DFT results

compound, system, theory, remark, "Ru 3d5/2 core-level binding energy (CLBE, Fermi-level reference, aligned to one measured peak) [eV]", ruthenium 3d5/2 core-electron binding energy shift (ΔCEBE) from the same level in the substrate [eV]
Ru(0001) surface with a 1/4 ML p(2×2) oxygen adlayer in hcp hollow sites, "surface Ru atom (bonded to H, O and 9 Ru; 1.1 Å below the adsorbate-free surface's top heavy atom; one of 2 alike) beside reacted B2H6 (split into B2H5 (on Ru) and H (on Ru)), coverage 0.99 per nm²", PBEsol ΔSCF on r²SCAN+rVV10 geometries, "its lab check passed, but had no case like this; other products may be lower", 280.06, 0.07